First-principles data

- TiZn4 (R-3m): r²SCAN+rVV10 mean surface energy of the equilibrium shape 1.376 J/m², elongation of the equilibrium shape 1, formation energy of a 5 nm particle 0.085 eV per atom
- W2CuAl5 (P-4m2): r²SCAN+rVV10 mean surface energy of the equilibrium shape 2.38 J/m², flatness of the equilibrium shape 1.111, elongation of the equilibrium shape 1, sphericity of the equilibrium shape 0.93, formation energy of a 5 nm particle 0.090 eV per atom
- Mn5Co3 (Im-3m): DFT (r2SCAN) mean surface energy of the equilibrium shape 2.278 J/m², share of the equilibrium shape on its main form of face 45 %, flatness of the equilibrium shape 1, elongation of the equilibrium shape 1, sphericity of the equilibrium shape 0.97, formation energy of a 5 nm particle 0.069 eV per atom
- Ag7Sn3 (P21/m): r²SCAN+rVV10 mean surface energy of the equilibrium shape 0.876 J/m², share of the equilibrium shape on its main form of face 21 %, flatness of the equilibrium shape 1, elongation of the equilibrium shape 1.06, sphericity of the equilibrium shape 0.94, formation energy of a 5 nm particle 0.165 eV per atom
- Ag4Sn (P21/m): r²SCAN+rVV10 mean surface energy of the equilibrium shape 1.041 J/m², share of the equilibrium shape on its main form of face 15 %, flatness of the equilibrium shape 1.04, elongation of the equilibrium shape 1.05, sphericity of the equilibrium shape 0.95, formation energy of a 5 nm particle 0.149 eV per atom
- Zr4BN3 (R-3m): DFT (r2SCAN) mean surface energy of the equilibrium shape 1.496 J/m², share of the equilibrium shape on its main form of face 98 %, flatness of the equilibrium shape 1, elongation of the equilibrium shape 1, sphericity of the equilibrium shape 0.81, formation energy of a 5 nm particle -1.423 eV per atom
- Sr9Sn3O2 (P4/mmm): r²SCAN+rVV10 (remark: with most of the surface rearranged) mean surface energy of the equilibrium shape 0.72 J/m², share of the equilibrium shape on its main form of face 31 %, flatness of the equilibrium shape 1.128, elongation of the equilibrium shape 1, sphericity of the equilibrium shape 0.94, formation energy of a 5 nm particle -1.200 eV per atom
- La3AlGe (Pmc21): DFT (r2SCAN) mean surface energy of the equilibrium shape 0.93 J/m², share of the equilibrium shape on its main form of face 23 %, flatness of the equilibrium shape 1.006, elongation of the equilibrium shape 1.01, sphericity of the equilibrium shape 0.96, formation energy of a 5 nm particle -0.385 eV per atom
- Zr2Zn2Al (I4/mmm): DFT (r2SCAN) mean surface energy of the equilibrium shape 1.567 J/m², share of the equilibrium shape on its main form of face 31 %, flatness of the equilibrium shape 1.11, elongation of the equilibrium shape 1, sphericity of the equilibrium shape 0.93, formation energy of a 5 nm particle -0.133 eV per atom
- W2AlB2 (Cmmm): DFT (r2SCAN) mean surface energy of the equilibrium shape 2.461 J/m², share of the equilibrium shape on its main form of face 34 %, flatness of the equilibrium shape 1.08, elongation of the equilibrium shape 1.08, sphericity of the equilibrium shape 0.93, formation energy of a 5 nm particle -0.077 eV per atom
- Fe2Pt (I4/mmm), face: (0 0 1): DFT (r2SCAN) mean surface energy of the equilibrium shape 1.95 J/m², flatness of the equilibrium shape 1, elongation of the equilibrium shape 1.039, sphericity of the equilibrium shape 0.94, formation energy of a 5 nm particle 0.004 eV per atom, share of the equilibrium shape on {001} 3 %
- LaNiSi3 (I4mm): DFT (r2SCAN) mean surface energy of the equilibrium shape 1.18 J/m², share of the equilibrium shape on its main form of face 42 %, flatness of the equilibrium shape 1, elongation of the equilibrium shape 1.16, sphericity of the equilibrium shape 0.95, formation energy of a 5 nm particle -0.509 eV per atom